Simulation summary

crystal & space group & case & method & remark & result & observed \\
\hline
Sc2AsPO8 & I-4m2 & -1.5% (001) biaxial strain & r2SCAN meta-GGA & - & length of lattice vector a 6.579 Å; c-axis length 6.027 Å; density 4.123 g/cm3; average nearest-neighbor distance 1.695 Å; d_min(Sc–first shell) 2.077 Å; maximum distance from Sc to its first-shell neighbors 2.354 Å & - \\
rock-salt HfC & Fm-3m & - & r2SCAN meta-GGA & without LO-TO splitting & ω_max(Γ) 423 cm⁻¹ & - \\
wurtzite GaAs & P63mc & - & DFT-LDA & - & hole effective mass mh* harmonically averaged over directions 0.081 m_e; Voigt–Reuss–Hill shear modulus 43.78 GPa; Young's modulus (Voigt–Reuss–Hill average) 110.2 GPa; elastic constant C11 140.5 GPa; elastic constant C12 50.87 GPa & GaAs (F-43m): shear modulus 46.6 GPa, Young's modulus 116 GPa; GaAs (zinc blende, F-43m): hole mass 0.5 m_e \\
NbCrS4 & - & two-dimensional structure, at the lattice parameters of CrNbSe4 & DFT (PBE) & - & average nearest-neighbor distance 2.423 Å; thickness t measured between outermost atomic centres 2.877 Å; average distance from the S site to its 3 nearest neighbors 2.446 Å & - \\